At the r2SCAN level, a neutral missing O atom (v_O) in Sr3Sc(BO3)3 (#148) (at (0.03, 0.88, 0.14), Wyckoff 18f, μ_O at the O-rich limit) shows a defect formation energy of 6.6 eV.